With r2SCAN meta-GGA, we obtain for substitutional Pt on the Fe site in Fe4P2Sc (P4_2/mnm) (1/16 substitution) a density of states within about 0.4 eV of the Fermi level of 0.542 states/eV per atom, a spin polarisation near the Fermi level of -33.47 %, a net spin moment of the cell of 37.48 μB and a largest spin moment on one atom of 2.753 μB.

With GGA-PBEsol, we obtain for substitutional Hf on the Nb site (site 2 of 5) in CCrN5Nb5 (Pm) (1/10 substitution) (remark: not the ground state) a density of states within about 0.4 eV of the Fermi level of 0.438 states/eV per atom, a spin polarisation near the Fermi level of 6.57 % and a largest spin moment on one atom of 2.438 μB.

Calculations on a (100) slab of InZnZr2 (~11 Å thick ({110} of the parent tetragonal lattice), outermost In replaced by Ga) with GGA-PBEsol yield a density of states within about 0.2 eV of the Fermi level of 1.015 states/eV per atom.

Calculations on a (0001) slab of Co (P6/mmm) (film thickness 6.4 Å) with GGA-PBEsol yield a mean distance to the nearest neighbour of 2.310 Å, a distance between the film's outermost nuclei of 4.639 Å and a shortest distance between two atoms of 2.250 Å.

Calculations on a (100) slab of Al5Co2Ni (I4mm) (film thickness 5.9 Å) with HSE12 yield a calculated band gap of 0.00 eV.

Calculations on the (110) surface of K2YO6I (Fm-3m) (5.8 Å film) with GGA-PBEsol yield an electron affinity of 3.57 eV.

Calculations on the (110) surface of AgBi3O4Br2 (Amm2) (7.8 Å film) with SevenNet-0 (machine-learned potential) yield a surface energy of 0.40 J/m².

With HSE06 hybrid DFT, we obtain for Cu2InS6Sn2Y (C2) a calculated band gap of 1.56 eV.

Calculations on Si substituting for V in B-V2O5 (C2/c) (1 in 8) with r2SCAN meta-GGA yield a net spin moment of the cell of 1 μB and a largest spin moment on one atom of 0.730 μB.

Calculations on a (100) slab of NbSi6TaW (Fmm2) (film thickness 9.2 Å) with r2SCAN meta-GGA yield a work function of 4.05 eV.

With PET-OMAD-S (machine-learned potential), we obtain for AlIn4P5 (I-4m2) (remark: without LO-TO splitting) a top optical phonon of 407 cm⁻¹.

Calculations on the (11-20) surface of Hf4C2SiGe (P-6m2) (6.5 Å film) with r2SCAN meta-GGA (remark: doubtful: the cell's symmetry or starting geometry may have kept it from a lower structure) yield a work function of 3.34 eV.